r²SCAN+rVV10 predicts that the reaction Ru(tmm)(CO)3 → Ru(tmm)(CO)2* + CO (Ru(tmm)(CO)3 = tricarbonyl(trimethylenemethane)ruthenium) at a full inhibitor layer of aniline (bound by aniline → C6H6N* + H*; 2.7 per nm²), less one molecule per cell, on bare amorphous Al2O3 (1.11 nm² cell) (remark: not checked against measurements; one patch of a glass that a learned potential made) has an energy of the adsorbed products relative to the separated reactants of 0.92 eV and an E(separated products) − E(separated reactants) of 0.68 eV. optB88-vdW//r²SCAN+rVV10 predicts that the reaction O-H* + Ru(EtCp)2 → O-Ru(EtCp)* + EtCpH (Ru(EtCp)2 = bis(ethylcyclopentadienyl)ruthenium) on hydroxylated monoclinic HfO2(-111) slab with a terminal OH density of 2.3 nm⁻² and a bridging OH density of 2.3 nm⁻² (A = 1.31 nm² per cell) (remark: not checked against measurements) has an energy of the adsorbed products relative to the separated reactants of 0.05 eV, an E(separated products) − E(separated reactants) of 1.69 eV, a ΔE_rxn (separated reactants → separated products, surface annealed) of 1.48 eV and a desorption energy E_des of the gas-phase product of 1.64 eV. r²SCAN+rVV10 predicts that the reaction [C4H9O3P]H* + MoF6 → [C4H9O3P]MoF5* + HF at a full inhibitor layer of butylphosphonic acid (bound by BuPO3H2 → PC4H10O3* + ½ H2; 5.4 per nm²), less one molecule per cell, on bare W(110) surface (A = 1.48 nm² per cell) (remark: not checked against measurements; the reference layer relaxed to a lower form) has an E(separated products) − E(separated reactants) of -3.09 eV. ωB97M-V//r²SCAN+rVV10 gives the reaction Si-H* + Hf(NEtMe)4 → Si-Hf(NEtMe)3* + HNEtMe (Hf(NEtMe)4 = tetrakis(ethylmethylamido)hafnium) on Si(110), with one H on each top Si atom (1.25 nm² cell) (remark: not checked against measurements; crowded by its periodic images) an E(separated products) − E(separated reactants) of -0.18 eV. optB88-vdW//r²SCAN+rVV10 predicts that the reaction aniline → C6H6N* + H* (by C-H scission, on the surface's metal atoms) on bare TaN(100) (cubic, distorted) (A = 1.54 nm² per cell) (remark: not checked against measurements; a structure isn't fully relaxed; its electronic state is in doubt; the ideal slab's distortion is peculiar to this cell) has a reaction energy with the products still adsorbed and the surface annealed, referenced to the separated reactants of -2.31 eV. ωB97M-V//r²SCAN+rVV10 gives the reaction O-H* + Ru(tmm)(CO)3 → O-Ru(CO)3(tmm·H)* (Ru(tmm)(CO)3 = tricarbonyl(trimethylenemethane)ruthenium) at a full inhibitor layer of butanethiol (bound by BuSH → C4H9S* + H*; 0.7 per nm²) on dried amorphous SiO2, with strained, exposed Si and 1.4 free OH per nm² (1.45 nm² cell) (remark: not checked against measurements; one patch of a glass that a learned potential made; the slab has a lower form) an energy of the adsorbed products relative to the separated reactants of -0.97 eV. rev-vdW-DF2//r²SCAN+rVV10 gives the reaction O-H* + Zr(NMe2)4 → O-Zr(NMe2)3* + HNMe2 (Zr(NMe2)4 = tetrakis(dimethylamido)zirconium) at a full inhibitor layer of butanethiol (bound by BuSH + OH* → C4H9S* + H2O; 3.0 per nm²) on hydroxylated m-ZrO2(-111), bridging OH coverage 4.5 nm⁻² (A = 1.33 nm² per cell) (remark: not checked against measurements; other bonds change too) an energy of the adsorbed products relative to the separated reactants of -0.59 eV and an E(separated products) − E(separated reactants) of -1.12 eV. r²SCAN+rVV10 gives the reaction C4H9S* + H2 → BuSH + H* at a full inhibitor layer of butanethiol (bound by BuSH → C4H9S* + ½ H2; 6.1 per nm²) on bare Co(0001) surface (A = 1.47 nm² per cell) (remark: this method missed its lab check on layers' densities and losses) an energy of the adsorbed products relative to the separated reactants of 0.37 eV, an E(separated products) − E(separated reactants) of 1.58 eV and a desorption energy E_des of the gas-phase product of 1.21 eV.